Simulation summary

At the HSE06 on r2SCAN geometries level, a Zn atom (bonded to 4 O; 3.80 Å from the defect) at an O vacancy (charge +2; the missing O was bonded to 3 In; nearest metals In at 2.3 Å, In at 2.5 Å, In at 3.2 Å, In at 3.6 Å and In at 3.7 Å) in a-In-Zn-O (cation ratio In:Zn = 5:1) (remark: such values missed their lab check; a learned potential made the glass; includes a lasting rearrangement of the glass) shows a ⁶⁷Zn quadrupole coupling constant (C_Q) of -26.8 MHz.

According to hybrid DFT (HSE06), Cl on O's site in cubic Y2O3 [Ia-3] (charge -1, spin 1, about C1 symmetry, nucleus: Y with 6 O at 2.23 to 2.37 Å, 3.53 Å from the atom with the most spin, mean of 2 alike) (remark: hardly checked against measurements for such a metal; the orbital term is left out, and may be large; the isotropic part lacks core polarization) has a ⁸⁹Y isotropic hyperfine coupling constant of -12.6 MHz and an axial component b of the ⁸⁹Y hyperfine tensor (where A∥ = a + 2b) of -1.64 MHz.